Simulation summary

Calculations on surface decomposition of Ru(OH)* to Ru* + OH* over Ru(10-15) with r2SCAN+rVV10//rev-vdW-DF2 (remark: this method puts whole depositions too far uphill) yield a reaction energy (each species adsorbed separately) of -0.05 eV.

With HSE06 on r2SCAN geometries, we obtain for a Zn atom (bonded to 3 O at 1.87 to 1.96 Å) in amorphous phase of In-Ga-Zn-O with 1:3:6 cation stoichiometry (pristine, quenched model 2) (remark: such values missed their lab check; a learned potential made the glass) a quadrupole coupling C_Q of ⁶⁷Zn of 50.3 MHz.

With rev-vdW-DF2, we obtain for gaseous Au(PF3)Cl (from the crystal with space group Pnma, 4 formula units per primitive cell) a dipole moment of 3.54 D, a lowest harmonic wavenumber of 68 cm-1, a mean Au-Cl bond length of 2.238 Å and a mean Au-P bond length of 2.172 Å.

With rev-vdW-DF2, we obtain for the SiCl(ads) layer on HfSi(210) (Si-term., b < c < a) (slab area 1.07 × 10⁻¹⁴ cm² per cell) (remark: at best metastable in rev-vdW-DF2; lies above a mixture of thinner and denser layers in rev-vdW-DF2) a work function (7.5 per nm²) of 5.33 eV and a mean Bader charge per adsorbate (7.5 per nm²) of -0.27 e.

Calculations on an O atom (bonded to 3 Ga; 2.76 Å from the defect) at interstitial H (charge -1; as H on metal; nearest metals In at 1.8 Å, In at 2.0 Å, Ga at 3.3 Å, Ga at 3.4 Å and Ga at 3.5 Å) in amorphous oxide of In and Ga in the atomic ratio 3:1 with r2SCAN meta-GGA (remark: such values missed their lab check; a learned potential made the glass; usually not the lowest form at this charge; includes a lasting rearrangement of the glass) yield a quadrupole coupling C_Q of ¹⁷O of 5.30 MHz and a field-gradient asymmetry η of 0.13.

Calculations on 3C-SiC (F-43m) with B on 3.7% of the Si sites (1.8×10²¹ cm⁻³) (periodic array of neutral dopants, at the undoped r2SCAN lattice, no spin-orbit coupling) with r2SCAN meta-GGA (remark: not checked against measurements) yield a Fermi level below the valence band edge (undoped host with as many holes in jellium) of 0.179 eV.

With r2SCAN+rVV10, we obtain for a slab model of the orthorhombic Pca21 HfO2 (001) surface (free-standing, 6 cation layers) (polar axis c, 1×2 cell, with 2 × (OH⁻ added on the positive face and H⁺ added on the negative face), doped with 1 La for Hf and 1 F for O per 52 Å² cell, dopants in the middle layers) (remark: not checked against measurements) a solution energy (taking up hexagonal La2O3 and HF and giving off monoclinic HfO2 and H2O) of -0.883 eV per La.

Calculations on one Rh atom on free-standing monolayer 1H-WS2 with a vacancy of one W and three of its S neighbours (cut from the upper face) with rev-vdW-DF2 on r2SCAN+rVV10 geometries (remark: not checked against measurements; leaving the opening costs more) yield a barrier to pass through the sheet from where it lands (from above) of 1.02 eV and a barrier to pass through the sheet from where it lands (from below) of 1.02 eV.

With PBE0-D3(BJ), we obtain for gaseous W(nPr)F5 a dipole moment of 2.57 D, a HOMO energy of -8.94 eV, a calculated HOMO-LUMO gap of 5.04 eV, a zero-point energy of 276.6 kJ/mol, a standard entropy at 298 K of 453 J/(mol K) and a harmonic wavenumber of the strongest infrared band of 699 cm-1.

Calculations on H adatom on clean amorphous Al2O3 (adsorbate surface density 0.90 × 10¹⁸ m⁻²) with RPBE-D3//r2SCAN+rVV10 (remark: not checked against measurements; a self-trapped state could be lower; the gap nearly closes, so it's sensitive to the cell and method; one small patch, and a learned potential made the glass) yield an adsorption energy (negative if bound) of -0.87 eV and an adsorption energy (against half a free H2 molecule) of 1.42 eV.

With PBEsol on rescaled r2SCAN geometries, we obtain for a freestanding (110) thin film (t = 1.13 nm) of moly disilicide (I4/mmm) (5-atomic-layer slab, ordered F adsorption on the top side at a coverage of 5.6 × 10¹⁴ atoms/cm²) (remark: this method missed its lab check on elements' work functions) a work function (mean of the top and bottom faces) of 4.87 eV.

With transition-state theory on r2SCAN+rVV10, we obtain for MoO2Cl2 adsorbed on a full inhibitor layer of 1,2,4-triazole (bound by triazole → C2H3N3*; 2.6 per nm²), less one molecule per cell, on clean Mo(110) surface (1.54 nm² of surface per supercell) (remark: not checked against measurements; with estimated vibrations) a Arrhenius activation energy of molecular desorption (400 °C) of 5.08 eV, a log10 of the prefactor of molecular desorption in s⁻¹ (400 °C) of 18.2, a log10 of the rate constant of molecular desorption in s⁻¹ (250 °C) of -30.8, a log10 of the rate constant of molecular desorption in s⁻¹ (400 °C) of -19.9 and a log10 of the rate constant of molecular desorption in s⁻¹ (550 °C) of -13.0.

With r2SCAN+rVV10, we obtain for a cubic MgO (100) slab model (rock salt, Fm-3m, 8 cation layers, no substrate) (2×2 cell, with 2 × (O replaced by 2 F) on each face per 35 Å² cell) (remark: not checked against measurements) a surface energy (mean of both faces, relative to the crystal and free HF and H2O at 0 K) of -0.41 J/m2, an energy relative to the bulk rock salt (Fm-3m) phase and free HF and H2O at 0 K of -55.7 meV per cation, an energy change from the bare film (per O replaced by 2 F, taking up HF and giving off H2O, negative if favorable) of -1.850 eV, a magnitude of the difference between its faces' vacuum levels of 0.01 eV and a change in ionisation energy from the bare film (from the bulk band edge, mean of both faces) of 1.04 eV.

Calculations on the reaction O-H* + Hf(NEtMe)4 → O-Hf(NEtMe)3* + HNEtMe (Hf(NEtMe)4 = tetrakis(ethylmethylamido)hafnium) at a full inhibitor layer of acetic acid (bound by AcOH + OH* → C2H3O2* + H2O; 3.4 per nm²), less one molecule per cell, on amorphous SiO2 with 4.1 OH/nm² (1.45 nm² supercell, gas pressure 10 Pa) with transition-state theory on HSE06-D3(BJ)//r2SCAN+rVV10 (remark: not checked against measurements; from a constrained structure, not a true saddle; one patch of a glass that a learned potential made; the slab has a lower form; with estimated vibrations) yield a Arrhenius activation energy of the reaction from the adsorbed state (250 °C) of 0.14 eV, a log10 of the rate constant of the reaction from the adsorbed state in s⁻¹ (250 °C) of 11.8, a log10 of the reverse rate constant in s⁻¹ (250 °C) of -1.4 and a log10 of the reaction probability per collision (250 °C) of -5.6.

Calculations on fluorine incorporated in place of oxygen in an amorphous In-Zn-O network (In-to-Zn ratio of 1 to 1) (O site with d(O–Zn) = 1.95 Å and d(O–In) = 2.05, 2.11 Å in the defect-free cell, ε_F at CBM, μ = ½E(F2) and ½E(O2)) with DD-PBE0 (remark: a learned potential made the glass; not checked against measurements; one site in one model; the ion has left its site, so it's more like an interstitial near a neutral vacancy) yield a formation energy (charge -1) of 0.19 eV.

With HISS, we obtain for a regular O atom near the interface of amorphous HfO2 on amorphous In3GaZn2O8 (0.4 Å into the amorphous HfO2 from interface 1, total charge +1, reaction: O-H → H on another O, sought towards the channel's middle) (remark: one path at one site in one model; not checked against measurements) a reverse barrier of 0.44 eV.